crystal  symmetry  system  experiment  functional  result
ScInTe3  R3m  -  -  rev-vdW-DF2  mass density 5.39 g/cm³; energy relative to the most stable decomposition products 24 meV atom⁻¹
orthorhombic CaZrO3  Pnma  -  density 4.621 g/cm³ (perovskite type, X-ray cell volume)  r²SCAN+rVV10  mass density 4.65 g/cm³; energy relative to the most stable decomposition products -20 meV atom⁻¹; atomization energy per atom 6.99 eV atom⁻¹
orthorhombic MgAu$_2$  Cmcm  -  -  r²SCAN  mass density 13.31 g/cm³; energy relative to the most stable decomposition products 4 meV atom⁻¹; atomization energy per atom 3.33 eV atom⁻¹; density of states at the Fermi level 0.25 per eV per atom
monoclinic CuNi$_2$O$_4$  C2/m  -  -  r²SCAN  mass density 6.00 g/cm³; energy relative to the most stable decomposition products 81 meV atom⁻¹; atomization energy per atom 4.43 eV atom⁻¹; density of states at the Fermi level 0.43 per eV per atom
orthorhombic NbTe$_5$  Cmcm  -  -  r²SCAN+D4  mass density 6.18 g/cm³; energy relative to the most stable decomposition products 59 meV atom⁻¹; density of states at the Fermi level 0.39 per eV per atom
tetragonal Pt$_3$Sb  I4/mmm  -  -  r²SCAN  mass density 17.46 g/cm³; energy relative to the most stable decomposition products 79 meV atom⁻¹; atomization energy per atom 5.08 eV atom⁻¹; density of states at the Fermi level 0.13 per eV per atom
orthorhombic CaPt$_3$O$_6$  Cmmm  -  -  r²SCAN+rVV10  mass density 10.18 g/cm³; energy relative to the most stable decomposition products -42 meV atom⁻¹; atomization energy per atom 5.05 eV atom⁻¹
Co8RuGe8Te7  P1  -  -  r²SCANh  mass density 8.16 g/cm³; energy relative to the most stable decomposition products 215 meV atom⁻¹
trigonal TiW$_2$  P-3m1  -  -  r²SCAN  mass density 14.44 g/cm³; energy relative to the most stable decomposition products 9 meV atom⁻¹; atomization energy per atom 6.94 eV atom⁻¹; density of states at the Fermi level 0.77 per eV per atom
cubic LiIrSn$_2$  Fm-3m  -  -  r²SCAN  mass density 10.34 g/cm³; energy relative to the most stable decomposition products 111 meV atom⁻¹; atomization energy per atom 4.08 eV atom⁻¹; density of states at the Fermi level 0.30 per eV per atom
α-LiGaO$_2$  R-3m  -  LiGaO2 (orthorhombic, class 2mm, Pna21): density 4.19 g/cm³  r²SCAN  mass density 5.13 g/cm³; energy relative to the most stable decomposition products 38 meV atom⁻¹; atomization energy per atom 4.70 eV atom⁻¹
pyrochlore Nd$_2$Ru$_2$O$_7$  -  nonmagnetic calculation  -  r²SCAN  mass density 7.23 g/cm³; density of states at the Fermi level 0.833 per eV per atom
tetragonal LaBiOS$_2$  -  -  -  r²SCAN+D4  mass density 6.23 g/cm³; energy relative to the most stable decomposition products -4 meV atom⁻¹
orthorhombic SrLaAuSi$_3$  Fmmm  -  -  r²SCAN  mass density 6.10 g/cm³; energy relative to the most stable decomposition products 36 meV atom⁻¹; atomization energy per atom 4.62 eV atom⁻¹; density of states at the Fermi level 0.43 per eV per atom
Mn23GeF48  P1  -  -  r²SCAN+U  mass density 3.99 g/cm³; energy relative to the most stable decomposition products 14 meV atom⁻¹
trigonal Sr$_2$(CN$_2$)F$_2$  P-3m1  -  -  r²SCAN+rVV10  mass density 3.62 g/cm³; energy relative to the most stable decomposition products 9 meV atom⁻¹; atomization energy per atom 5.69 eV atom⁻¹
orthorhombic Pd$_2$Ga  Pnma  -  -  r²SCAN  mass density 10.71 g/cm³; energy relative to the most stable decomposition products -35 meV atom⁻¹; atomization energy per atom 4.32 eV atom⁻¹; density of states at the Fermi level 0.40 per eV per atom
tetragonal ScPd$_7$Ge$_2$  I4/mmm  -  -  r²SCAN  mass density 9.64 g/cm³; energy relative to the most stable decomposition products 32 meV atom⁻¹; atomization energy per atom 4.70 eV atom⁻¹; density of states at the Fermi level 0.30 per eV per atom
Ba2Ca2Bi2S  I4/mmm  -  -  r²SCAN+rVV10  mass density 5.31 g/cm³; energy relative to the most stable decomposition products -31 meV atom⁻¹; atomization energy per atom 4.00 eV atom⁻¹
tetragonal Sr$_2$NiWO$_6$  I4/m  -  Sr2NiWO6 (tetragonal double perovskite, I4/m): density 6.97 g/cm³ (powder, nanostructure, 292 K, X-ray density, nanocrystalline, 49 nm crystallites, XRD Rietveld refinement)  r²SCAN+U  mass density 6.94 g/cm³; energy relative to the most stable decomposition products -33 meV atom⁻¹
rhombohedral AgAl$_{31}$O$_{48}$  R3  -  -  r²SCAN  mass density 4.13 g/cm³; energy relative to the most stable decomposition products 28 meV atom⁻¹; atomization energy per atom 6.32 eV atom⁻¹
orthorhombic BaMgTe$_2$  Pnma  -  -  r²SCAN  mass density 4.88 g/cm³; energy relative to the most stable decomposition products 48 meV atom⁻¹; atomization energy per atom 3.62 eV atom⁻¹
orthorhombic Sc$_2$Rh$_5$Te  Pbam  -  -  r²SCAN  mass density 9.75 g/cm³; energy relative to the most stable decomposition products -33 meV atom⁻¹; atomization energy per atom 5.51 eV atom⁻¹; density of states at the Fermi level 0.46 per eV per atom
Hf2SnN MAX phase  P63/mmc  -  -  GGA-PBEsol  mass density 12.48 g/cm³; energy relative to the most stable decomposition products 26 meV atom⁻¹; density of states at the Fermi level 0.37 per eV per atom
TiPt2Cu  I4/mmm  -  -  r²SCAN  mass density 14.63 g/cm³; energy relative to the most stable decomposition products -80 meV atom⁻¹; atomization energy per atom 5.81 eV atom⁻¹; density of states at the Fermi level 0.43 per eV per atom
Ca3Pd2Al9  Immm  -  -  r²SCAN+rVV10  mass density 3.57 g/cm³; atomization energy per atom 4.01 eV atom⁻¹; density of states at the Fermi level 0.322 per eV per atom
orthorhombic CaSc$_2$O$_4$  Pnma  -  density 3.89 g/cm³  r²SCAN+rVV10  mass density 3.96 g/cm³; energy relative to the most stable decomposition products -24 meV atom⁻¹; atomization energy per atom 6.90 eV atom⁻¹
rhombohedral K$_2$As  R-3m  -  -  r²SCAN+rVV10  mass density 2.58 g/cm³; energy relative to the most stable decomposition products 21 meV atom⁻¹; atomization energy per atom 2.13 eV atom⁻¹
monoclinic LaWBO$_6$  P2$_1$  -  -  r²SCAN  mass density 6.18 g/cm³; energy relative to the most stable decomposition products 3 meV atom⁻¹; atomization energy per atom 6.81 eV atom⁻¹
cubic YZrFe$_4$  F-43m  -  -  r²SCAN  mass density 7.09 g/cm³; energy relative to the most stable decomposition products 34 meV atom⁻¹; atomization energy per atom 4.82 eV atom⁻¹; density of states at the Fermi level 0.31 per eV per atom
Y4Sb3Se  R-3m  -  -  r²SCAN  mass density 5.84 g/cm³; energy relative to the most stable decomposition products 12 meV atom⁻¹; atomization energy per atom 4.89 eV atom⁻¹; density of states at the Fermi level 0.23 per eV per atom
orthorhombic LaRu$_2$B$_2$  Fddd  -  -  r²SCAN  mass density 7.97 g/cm³; energy relative to the most stable decomposition products -65 meV atom⁻¹; atomization energy per atom 6.36 eV atom⁻¹; density of states at the Fermi level 0.38 per eV per atom